Computed values

crystal & space group & case & method & remark & average lateral strain [%] \\
\hline
WAu$_2$S$_4$ & P-42m, No. 111 & -3% [110] uniaxial strain & PBE+D3(BJ) & - & 1.121 \\
Nb$_2$TaK$_3$O$_9$ & P4mm, No. 99 & +1% [110] uniaxial strain & GGA-PBEsol & - & -0.318 \\
wurtzite SiGe & - & -1.5% [11-20] uniaxial strain & GGA-PBE & - & 0.253 \\
t-hafnium oxide & - & +1.5% [001] uniaxial strain & GGA-PBEsol & - & -0.158 \\
GeSiO$_4$ & I4$_1$md, No. 109 & +0.5% [110] uniaxial strain & GGA-PBEsol & - & -0.157 \\
VAsBr & P3m1 & +1% uniaxial strain along [1-100] & PBE+D3(BJ) & - & -0.232 \\
Al2Te3 & P-3m1 & +2.4% uniaxial strain along [11-20] & PBE+D3(BJ) & - & -0.825 \\
BiZnF$_6$ & R-3, No. 148 & -2.4% [0001] uniaxial strain & GGA-PBEsol & - & 1.661 \\
ilmenite magnesium metastannate & - & +1.5% [0001] uniaxial strain & GGA-PBEsol & - & -0.294 \\
W$_2$InCuO$_8$ & P2, No. 3 & -1% [001] uniaxial strain & GGA-PBEsol & doubtful & 0.417 \\
ZnCdSeTe & P3m1, No. 156 & +1.6% [11-20] uniaxial strain & GGA-PBEsol & - & -0.517 \\
VMnC$_2$ & P-6m2, No. 187 & -3% [0001] uniaxial strain & GGA-PBEsol & - & 0.876 \\
wurtzite copper(I) chloride & P6$_3$mc, No. 186 & +0.8% [1-100] uniaxial strain & GGA-PBE & - & -0.305 \\
Cd$_2$SSe & P4/mmm, No. 123 & -1.6% [001] uniaxial strain & GGA-PBEsol & - & 0.508 \\
In$_3$B$_3$P$_5$As & P3m1, No. 156 & +1% [0001] uniaxial strain & GGA-PBE & - & -0.243 \\
ScKSTe & R3m, No. 160 & -0.75% [11-20] uniaxial strain & GGA-PBE & - & 0.183 \\